Computed values

At the DFT-PBEsol level, Ge₄Si₃ [#160] shows an electron effective mass m* of 0.25 m0. At the DFT-PBE level, Cd₃AlGaSnO₈ [#8] (-1% (010) biaxial strain) shows an electron effective mass m* of 0.18 m0. According to DFT-PBE, Ba₂CaTeO₆ [#225] (under 6 GPa) has an electron effective mass m* of 0.49 m0. According to GLLB-SC, a two-dimensional crystal of GeBi₂Te₄ has an electron effective mass m* of 0.12 m0. At the r2SCAN+rVV10 level, GeBiSb₃S₇ [#156] shows an electron effective mass m* of 0.23 m0. At the PBEsol+D3(BJ) level, ordered In₀.₂₅Ga₀.₇₅Se₀.₆₂₅S₀.₃₇₅ [#156] shows an electron effective mass m* of 0.12 m0. At the DFT-PBE level, elpasolite Rb₂KScF₆ shows an electron effective mass m* of 0.53 m0. According to revPBE+D3, RbKBrI [P4/mmm] (+3.6% biaxial strain in the (001) plane) has an electron effective mass m* of 0.41 m0. According to SCAN, ordered Mg₀.₅Zn₀.₅Te [#115] has an electron effective mass m* of 0.15 m0. According to DFT (LDA), 3R-MoSe₂ [#160] has an electron effective mass m* of 0.53 m0. When MoSe2 (P63/mmc) is measured, the electron mass is 0.8 m_e (monolayer). At the DFT-PBEsol level, CaPbTi₂O₆ [#99] (+1.2% [110] uniaxial strain) shows an electron effective mass m* of 0.69 m0. According to PBE+D3(BJ), Al₃PAs₂ [#156] has an electron effective mass m* of 0.32 m0. According to DFT-PBE, SnSi4C5 [R3m] has an electron effective mass m* of 0.34 m0. According to DFT-r2SCAN, cubic BaTiO₃ (+1.5% [110] uniaxial strain, lateral dimensions fixed) has an electron effective mass m* of 0.62 m0. In experiments on BaTiO3 (P4mm), the electron mass is 6.5 m_e (n-type). At the DFT (LDA) level, AlInGa6As8 [I-42m] (+0.5% uniaxial strain along [100]) shows an electron effective mass m* of 0.03 m0. According to DFT (LDA), H [Cmmm] (+2.25% shear strain between [010] and [100]) (remark: doubtful: this method may have relaxed the cell to another structure than the given one) has an electron effective mass m* of 0.48 m0. According to AM05, Cs₂AgTaS₄ [#70] (remark: doubtful) has an electron effective mass m* of 2.81 m0. At the RPBE level, Ca₂AlTaO₆ [#87] (under 8 GPa) shows an electron effective mass m* of 1.26 m0. At the PBE+D3(BJ) level, Sr6N2PSb [P4/mmm] shows an electron effective mass m* of 0.23 m0. According to r2SCAN+D3(BJ), InGaAl2N4 [P-42m] (+6.75% shear strain between [110] and [001]) has an electron effective mass m* of 0.22 m0. At the DFT-PBE level, Cu2ZnTiS4 [Pmn21] (remark: doubtful) shows an electron effective mass m* of 1.79 m0. At the DFT-PBEsol level, Cs₂NaAlCl₆ [#225] shows an electron effective mass m* of 0.42 m0. At the rev-vdW-DF2 level, ordered W₀.₅Mo₀.₅Se₀.₅Te₁.₅ [#156] (under biaxial strain of +1% in the (0001) plane, other dimensions fixed) shows an electron effective mass m* of 0.81 m0. According to DFT-PBE, ordered Sn₀.₅Si₀.₂₅Ge₀.₂₅O₂ [#71] (-1.5% (001) biaxial strain) has an electron effective mass m* of 0.25 m0. At the DFT-PBE level, CsAlSeTe [#69] (+1.5% [010] uniaxial strain) shows an electron effective mass m* of 0.46 m0. According to AM05, Zr₃N₂O₃ [#36] (-0.75% (001) biaxial strain) has an electron effective mass m* of 1.11 m0. According to PBE+D3(BJ), Rb₅SeCl₃ [#189] has an electron effective mass m* of 0.48 m0. At the DFT (LDA) level, β-quartz SiO₂ (under 2.5 GPa) shows an electron effective mass m* of 0.63 m0. Experiment gives SiO2 (amorphous) an electron mass of 0.5 m_e (film, tunnelling effective mass, thermally grown thin oxide, Fowler-Nordheim tunnelling). According to r2SCAN+rVV10, ZnSn₃O₄ [#99] (remark: doubtful) has an electron effective mass m* of 0.54 m0. According to DFT-PBEsol, cubic perovskite AlBiO₃ [#221] has an electron effective mass m* of 0.19 m0. At the DFT (LDA) level, Sc₂Y₃B₃N₈ [#6] shows an electron effective mass m* of 0.44 m0. According to PBEsol+D3, MgCdAl4O8 [F-43m] has an electron effective mass m* of 0.33 m0.